First-principles data

Crystal; Space group; Theory; Result
monoclinic AuTeI; P2_1/c, no. 14; r²SCAN+rVV10; "Au–Te nearest-neighbor distance 2.65 Å; Au–I nearest-neighbor distance 2.70 Å"
orthorhombic MgAg6Zn5; Cmmm, no. 65; DFT-r2SCAN; "Ag–Zn nearest-neighbor distance 2.68 Å; Mg–Ag nearest-neighbor distance 2.77 Å"
monoclinic BaGe2F6; C2/c, no. 15; DFT-r2SCAN; "Ge–F nearest-neighbor distance 1.85 Å; Ba–F nearest-neighbor distance 2.66 Å"
VMoRu2; P4/mmm; DFT-r2SCAN; "V–Ru nearest-neighbor distance 2.52 Å; Mo–Ru nearest-neighbor distance 2.79 Å"
tetragonal Y2SiS; I4_1/amd, no. 141; DFT-r2SCAN; "Y–S nearest-neighbor distance 2.85 Å; Y–Si nearest-neighbor distance 2.85 Å"
orthorhombic ZrTaP; Pnma, no. 62; DFT-r2SCAN; "Ta–P nearest-neighbor distance 2.54 Å; Zr–P nearest-neighbor distance 2.71 Å"
hexagonal UIrB3; P6_3/mmc, no. 194; DFT-r2SCAN; "NN B–B separation 1.74 Å; Ir–B nearest-neighbor distance 2.31 Å; U–B nearest-neighbor distance 2.55 Å"
monoclinic Pd4Pt3Sn; C2/m, no. 12; DFT-r2SCAN; "Pd–Pt nearest-neighbor distance 2.77 Å; Pd–Sn nearest-neighbor distance 2.79 Å"
tetragonal SrMg4Cu2; P4_2/mnm, no. 136; DFT-r2SCAN; "Mg–Cu nearest-neighbor distance 2.75 Å; Sr–Cu nearest-neighbor distance 3.31 Å"
BaMn2Ge2; I4/mmm; DFT-r2SCAN; "Mn–Ge nearest-neighbor distance 2.61 Å; Ba–Ge nearest-neighbor distance 3.46 Å"
orthorhombic MnAu14Sb; Amm2, no. 38; DFT-r2SCAN; "NN Au–Au separation 2.88 Å; Mn–Au nearest-neighbor distance 2.89 Å; Au–Sb nearest-neighbor distance 2.93 Å"
monoclinic Ti8Mo2Os; C2/m, no. 12; DFT-r2SCAN; "Ti–Mo nearest-neighbor distance 2.48 Å; Ti–Os nearest-neighbor distance 2.56 Å"
monoclinic VOF; P2_1/c, no. 14; r²SCAN+U; "V–O nearest-neighbor distance 2.01 Å; V–F nearest-neighbor distance 2.08 Å"
orthorhombic Ca3Ni2Sn3; Cmcm, no. 63; DFT-r2SCAN; "Ni–Sn nearest-neighbor distance 2.56 Å; Ca–Sn nearest-neighbor distance 3.14 Å; Ca–Ni nearest-neighbor distance 3.18 Å"
rhombohedral Ba2Pd6AuB; R-3m, no. 166; DFT-r2SCAN; "Pd–B nearest-neighbor distance 2.09 Å; Pd–Au nearest-neighbor distance 2.76 Å; Ba–Pd nearest-neighbor distance 3.18 Å"
orthorhombic Sc3ZnIn; Cmcm, no. 63; DFT-r2SCAN; "Sc–Zn nearest-neighbor distance 2.93 Å; Sc–In nearest-neighbor distance 2.97 Å"
triclinic AuSnF6; P-1, no. 2; r²SCAN+rVV10; "Sn–F nearest-neighbor distance 1.92 Å; Au–F nearest-neighbor distance 2.12 Å"
orthorhombic YRhPd4; Cmmm, no. 65; DFT-r2SCAN; "Rh–Pd nearest-neighbor distance 2.60 Å; Y–Pd nearest-neighbor distance 3.01 Å"
V2MoRh; P4/mmm; DFT-r2SCAN; "V–Mo nearest-neighbor distance 2.63 Å; V–Rh nearest-neighbor distance 2.63 Å"
Nb3V8Ru; R3m; DFT-r2SCAN; "NN V–V separation 2.45 Å; Nb–V nearest-neighbor distance 2.88 Å; V–Ru nearest-neighbor distance 2.89 Å"
hexagonal YMgIn; P6_3/mmc, no. 194; DFT-r2SCAN; "Y–In nearest-neighbor distance 3.01 Å; NN Mg–Mg separation 3.18 Å"
trigonal NaLiPtF6; P-31c, no. 163; DFT-r2SCAN; "Pt–F nearest-neighbor distance 1.95 Å; Li–F nearest-neighbor distance 2.14 Å; Na–F nearest-neighbor distance 2.23 Å"
rhombohedral Ni2PtGe4; R-3m, no. 166; DFT-r2SCAN; "Ni–Ge nearest-neighbor distance 2.38 Å; Ni–Pt nearest-neighbor distance 2.57 Å"
tetragonal V2RuB2; P4/mbm, no. 127; DFT-r2SCAN; "NN B–B separation 1.81 Å; V–B nearest-neighbor distance 2.25 Å; Ru–B nearest-neighbor distance 2.32 Å"